Simulation summary

Task: estimate the RPBE on r2SCAN geometries result for rhodium in place of an iridium atom in amorphous Ir₄₅Ta₅₅ (averaged over sites) (remark: not checked against measurements; a learned potential made the glass; only 2 sites gave a value; sites were chosen for an easy hop of the host's atom).
Answer: E_bind to an adjacent Ir vacancy (> 0 for attraction) -0.05 eV and Em (hop into adjacent Ir vacancy) 0.83 eV